tetragonal PrNdO2Cl2 in #99; DFT-HSE06 (remark: 4f levels left out); calculated min. direct gap 6.02 eV
Ta2Ni3S8 in Pbam; DFT-HSE06; calculated min. direct gap 1.25 eV; calculated E_g^SOC 1.09 eV; calculated lowest direct bandgap including spin-orbit interaction 1.25 eV
cubic SrCu3Mn4O12 in #204; DFT-HSE06; calculated min. direct gap 1.98 eV
monoclinic YNMO in #12; r2SCAN+U; calculated min. direct gap 2.18 eV